Simulation summary

RPBE run on the rock-salt TiN(001) / L12 Al3Sc(111) junction, listed from the bottom up, matched at 10:3 surface cells, strained by up to 1.8%, close-packed rows parallel (remark: the same calculation in r2SCAN missed its lab check; an idealized interface) finished: Al3Sc-on-TiN work of adhesion = 0.86 J/m²
r2SCAN on r2SCAN+rVV10 geometries run on silanol-terminated SiO2 (α-cristobalite, (101) face) with 4.9 single ≡Si–OH sites per nm², surface O atom (bonded to H and Si, and to Si of the adsorbate; donating an H bond to O; level with the adsorbate-free surface's top heavy atom) beside intact adsorbed SiCl2, coverage 0.61 per nm² (remark: at best metastable, as a reacted form is lower) finished: O Bader charge (ground state) = -1.55 e, final-state Bader charge of O, including the core-hole charge = -0.96 e
r2SCAN+rVV10 run on bare Cu(111), reaction RuO4 → RuO3* + O* at a full inhibitor layer of benzotriazole (bound by benzotriazole → C6H4N3* + ½ H2; 4.7 per nm²), 1.48 nm² cell (remark: not checked against measurements; the inhibitors move aside, over an unknown barrier; the top may be a constrained point on the way into the layer) finished: ETS − E(separated reactants) = 0.61 eV, ΔETS, inhibited minus uninhibited surface, each at its best site = 3.42 eV
HSE06-D3//r2SCAN+rVV10 run on SiH4/anatase TiO2(101) adsorption system with a bare substrate, coverage 0.86 per nm², intact (remark: not checked against measurements) finished: adsorption energy, defined as E(adsorbate/surface) − E(surface) − E(free adsorbate) = -0.43 eV
optB88-vdW//rev-vdW-DF2 run on the reaction Ir(EtCp)(cod)* → Ir(cyclo[CCH2CH2CHCHCH2CH2CH])(EtCp)* + H* on Ir(111) precovered with 7.4 O per nm², 1.61 nm² cell, cod: 1,5-cyclooctadiene (remark: the same calculation in rev-vdW-DF2 missed its lab check on clean surfaces' barriers; it binds differently on the clean surface) finished: change in apparent activation energy relative to the clean surface, both measured from the gas phase = 0.46 eV
HSE06 + transition-state theory with a kT/h prefactor run on C dangling bond back-bonded to three Si atoms near the interface of SiO2 on the polar (0001) and (000-1) faces of 4H-SiC, 0.8 Å into the 4H-SiC from interface 2, the C face, (000-1), of 4H-SiC against SiO2, total charge 0, reaction: C-F + H2O → C-OH + HF (remark: one path at one site in one model; the reactants have a lower arrangement; not checked against measurements) finished: log₁₀ of the forward reaction rate (s⁻¹) including zero-point energy at 125 °C = -33.9, log₁₀ of the forward reaction rate (s⁻¹) including zero-point energy at 400 °C = -14.5
r2SCAN+rVV10 run on T-phase (P4mm) BaTiO3 (001) layer between two grounded Rh (001) contacts, 17 cation planes thick, ending in TiO2, fcc Rh strained to fit the film, abrupt single-domain model (remark: not checked against measurements; carriers spilled into the film in r2SCAN+rVV10, so barriers and fields reflect a pinned band edge, not the interface) finished: film-center-to-bulk ratio of out-of-plane polarization = 76 %
r2SCAN with HSE06 band edges run on A-type La2O3, Sc_La center (remark: less sure for a partly filled d or f shell; r2SCAN misplaces the host's 4f levels; the host's gap may be too narrow) finished: transition level ε(0/-1) measured from the VBM = 4.82 eV, transition level ε(0/-1) measured down from the CBM = 0.47 eV
r2SCAN-D4//PBE0-D3(BJ) run on the gas-phase reaction Ti(NMe2)3(NiPr2) → Ti(NHiPr)(NMe2)3 + propene (remark: not checked against measurements) finished: enthalpy of reaction at 298 K = 69.3 kJ/mol
PBE0-D3(BJ)//ωB97X-D3(BJ) run on the gas-phase dissociative electron attachment e⁻ + Zr(NH2)4 → Zr(NH2)3 + NH2⁻ (remark: not checked against measurements) finished: thermodynamic threshold (T = 0 K) = 3.56 eV
LDA on r2SCAN+rVV10 geometries run on free-standing wurtzite (P6_3mc) GaN(0001) slab with 6 cation layers, bare (remark: not checked against measurements; unsure, as the film's gap is nearly or fully closed in r2SCAN+rVV10) finished: E_vac at the face with positive polarisation charge referenced to E_vac at the face with negative polarisation charge = -2.37 eV
RPBE + Boltzmann transport with electron-phonon scattering run on CsCl-type MgRh (remark: the same calculation in r2SCAN missed its lab check) finished: phonon contribution to the electrical resistivity at 295 K = 5.00 micro-ohm cm, electron mean free path λ at 295 K, from the ρλ product and the phonon-limited resistivity = 16.1 nm
DFT (r2SCAN) run on a-InGaZnO4 model prepared by cooling at 3 K/ps, O atom (neighbours Ga at 1.91 Å (which has 3 O), Ga at 1.99 Å (5 O), Zn at 2.04 Å (4 O), Zn at 2.09 Å (4 O); 2.94 Å from the defect) at an O vacancy (charge +1; the missing O was bonded to 2 Ga and 1 Zn; nearest metals Ga at 1.8 Å, Zn at 2.0 Å, Ga at 2.6 Å, Ga at 3.0 Å and Zn at 3.5 Å) (remark: not checked against measurements; a learned potential made the glass; this form is never the stable one in HSE06) finished: isotropic hyperfine interaction constant of the ¹⁷O nucleus = -47.5 MHz, ¹⁷O hyperfine principal value (smallest in magnitude) = -39.1 MHz, ¹⁷O hyperfine tensor eigenvalue of second-largest magnitude = -39.3 MHz, largest-magnitude principal value of the ¹⁷O hyperfine tensor = -64.2 MHz
CCSD(T)//ωB97X-D3(BJ) run on dissociative electron ionisation of an isolated AlCl(OH)2 molecule into Al(OH)2⁺, atomic chlorine and 2 outgoing electrons (remark: not checked against measurements; a structure keeps a stray imaginary mode) finished: thermodynamic threshold (T = 0 K) = 12.36 eV
hybrid DFT (HSE06) run on oxygen vacancy in amorphous In–Ga–Zn–O (In:Ga:Zn = 2:1:2), 161-atom sample no. 5, Fermi level at the conduction band minimum, against ½O2 (remark: a learned potential made the glass; not checked against measurements; corrected for the glass's own relaxation) finished: formation energy E^f[X^q] of the lowest-energy site, q = +2 = 1.70 eV
rev-vdW-DF2 run on surface reaction C2H6(ads) → 2 CH3(ads) on the Si-terminated (210) face of HfSi (lattice parameters b < c < a) (remark: this method missed its lab check) finished: activation energy from the adsorbed reactant = 2.53 eV, Ea,app (from the gas-phase reactant) = 2.11 eV
CCSD(T)//ωB97X-D3(BJ) run on the gas-phase dissociative ionization e⁻ + TaF3(NH2) → TaF3⁺ + NH2 + 2 e⁻ (remark: not checked against measurements) finished: thermodynamic threshold (T = 0 K) = 11.87 eV
r2SCAN+rVV10 run on isolated Pt atom on a suspended pristine 1T-PtS2 monolayer (remark: this method missed its lab check) finished: Eb at the lowest-energy site, relative to the free atom (positive = bound) = 3.53 eV, transition-state energy for penetration relative to the free atom = -0.39 eV, energy relative to bulk Pt at its deepest site = 2.58 eV, transition-state energy for passing through the sheet, relative to bulk Pt = 5.72 eV
r2SCAN+rVV10//rev-vdW-DF2 run on Al(N(CH3)2)Br2 adsorbed at the (110) face of Al3Ti with Al termination (remark: the same calculation in rev-vdW-DF2 missed its lab check) finished: energy of adsorption (negative = exothermic) = -2.69 eV, ΔEf (vs. Al(s), HBr(g), CH4(g), NH3(g), H2(g)) = -3.06 eV
rev-vdW-DF2 run on elementary step RhCl(PF3)2* → Rh(PF3)2* + Cl* on NH-covered Rh(111) with 3.8 preadsorbed NH per nm², 1.57 nm² cell finished: Rh-Cl separation at the saddle point for the dissociating bond = 3.50 angstrom, absolute value of the transition-state imaginary frequency, frozen slab = 58 1/cm, net atomic Bader charges summed over the adsorbate in the transition state = -0.62 e, zero-point vibrational energy correction to the forward reaction barrier = -0.01 eV
RPBE//r2SCAN+rVV10 run on Ge(100)-2×1 with the dangling bond of every dimer atom saturated by one Cl, etch step (*Ge)2(*GeCl)GeCl + HF(g) → (*Ge)2GeClF + *GeHCl (HF breaking the Ge-Ge dimer bond), 1.28 nm² cell (remark: not checked against measurements) finished: adsorption energy ΔE_ads of the unreacted species (more negative = more strongly bound) = 0.21 eV, reaction energy ΔEr (product relative to isolated reactants) = 1.26 eV, E(product) − E(separated reactants) at the best site found = 1.04 eV
DFT (r2SCAN) run on amorphous-phase Ga2O3, O atom (bonded to 3 Ga; 2.43 Å from the defect) at an O vacancy holding two H (charge +2; as one H on metal and a hydroxyl; the missing O was bonded to 3 Ga; nearest metals Ga at 1.8 Å, Ga at 1.9 Å, Ga at 2.4 Å, Ga at 3.1 Å and Ga at 3.5 Å) (remark: such values missed their lab check; a learned potential made the glass) finished: NQCC C_Q for ¹⁷O = 6.48 MHz, ηQ = 0.36
HISS run on an O vacancy near the interface of amorphous HfO2 on amorphous In3GaZn2O8, 5.5 Å into the amorphous HfO2 from interface 2, at a site bonded to 3 Hf (remark: one site in one model; shallow levels aren't counted; a lower structure may be missing) finished: most stable charge state over the full EF range of the a-In3GaZn2O8 bandgap = 2 e
r2SCAN+rVV10 run on otherwise H-covered Si0.25Ge0.75(001)-2×1, reaction SiH2Cl2(g) → SiH2Cl* + Cl* (dissociative adsorption) at the two atoms of one dimer (bare Si and bare Si), 2.51 nm² cell (remark: one random arrangement of the alloy) finished: zero-point vibrational energy (ZPVE) correction to the barrier height, measured from the adsorbed state = -0.01 eV, zero-point energy correction to the transition-state energy relative to the separated reactants = 0.00 eV, zero-point energy correction to the adsorption energy before reaction = 0.01 eV, change in zero-point energy from the separated reactants to the product = 0.02 eV
r2SCAN+rVV10 run on stepped Si(001)-(2×1) with rebonded SB steps, H-terminated except at the reaction site, reaction Si3H8(g) → Si2H5* + SiH3* (dissociative adsorption) at two neighbouring rebonded atoms at a step's foot (bare Si and bare Si), 4.73 nm² cell finished: Si-Si distance at the transition state (a bond that the reaction forms, shorter of two) = 2.95 Å, Si-Si distance at the transition state (a bond that the reaction forms, longer of two) = 2.99 Å, transition-state interatomic distance of the Si–Si bond broken in the reaction = 2.39 angstrom, lower bound on the imaginary vibrational wavenumber of the transition state = 238 1/cm
rev-vdW-DF2 + harmonic transition-state theory run on outward diffusion of F at the Al(111) surface, 2.0 F atoms/nm², from its most stable site 2.15 to 4.3 Å deep to that up to 2.15 Å deep (remark: not checked against measurements) finished: log10 k (k in s⁻¹) at 200 °C = 6.4, log10 k (k in s⁻¹) at 300 °C = 7.5, log10 k (k in s⁻¹) at 400 °C = 8.2
PBE0-D3(BJ)//ωB97X-D3(BJ) run on CCl2CCl + H channel of gas-phase C2HCl3 dissociation, parent molecule: trichloroethylene (remark: not checked against measurements) finished: 0 K bond dissociation energy = 4.54 eV
r2SCAN+rVV10 run on polar orthorhombic (Pca21) HfO2, (101) film at +2% biaxial strain finished: volume/cation = 33.87 Å^3, mean polar shift of the anions from ideal fluorite positions = 0.267 angstrom, mean in-plane stress (tensile positive) = 7.4 GPa
LAK + Landauer transport run on fcc Cu(111) / D513 Cu2Al3(11-20) junction, listed from the bottom up, matched at 20:3 surface cells, strained by up to 1.6%, each crystal's close-packed rows turned from the last one's by 13° (remark: the same calculation in r2SCAN missed its lab check on sharp joins of pure metals; an idealized interface) finished: AR = 1.11 fΩ m², mean electron reflection probability for incidence from the lower Cu = 63.5 %, mean electron reflection probability for incidence from the upper Cu2Al3 = 27.1 %, area-normalized Landauer conductance = 0.4069 ×10¹⁵ S/m²
RPBE run on AuCu3-type LuGa3 (remark: not checked against measurements) finished: squared intraband plasma frequency in energy units, ħ²ω_p² = 51.2 eV²
ωB97M-V/SMD//B3LYP-D4 run on reaction HF + Ge(OH)3(NHGeH3) → GeH3(NH2) + GeF(OH)3 in aqueous solution, undissociated molecules at 1 mol/L in pure water, no explicit solvent (remark: checked against only a few measurements; the continuum hydrates HF too weakly) finished: ΔG at 25 °C = -36.4 kJ/mol, electronic energy of reaction = -31.1 kJ/mol
r2SCAN+rVV10 run on wurtzite Al0.67Sc0.33N with B on 8.33% of the cation sites, (0001) film at +3% biaxial strain, one quasi-random Al28Sc16B4N48 cell finished: volume/cation = 22.80 Å^3, lattice constant ratio (c/a) = 1.410, internal parameter u averaged over the cell = 0.4213, mean in-plane stress (tensile positive) = 7.6 GPa